Simulation summary

Compound	Symmetry	Theory	Result
BiK3O3	#198	r2SCAN with spin-orbit coupling	r²SCAN spin-splitting energy ΔE at the VBM 4 meV; CB-edge spin splitting Δc from r2SCAN 28 meV; coefficient of the k-linear term in the conduction-band-edge spin splitting calculated with r2SCAN 0.00 eV Å; Rashba-like share of the spin pattern at the bottom of the conduction band (r2SCAN meta-GGA) 0.00 %; valley splitting Δv of the valence band edge at the r²SCAN level 4 meV
wurtsalt ZrZnN2	-	r2SCAN with spin-orbit coupling	r²SCAN spin-splitting energy ΔE at the VBM 0.000 meV; r²SCAN linear spin-splitting constant α_VBM 0.03 eV Å; proportion of Rashba-type spin texture at the VB edge calculated with r²SCAN 0.00 %; CB-edge spin splitting Δc from r2SCAN 0.000 meV; coefficient of the k-linear term in the conduction-band-edge spin splitting calculated with r2SCAN 0.07 eV Å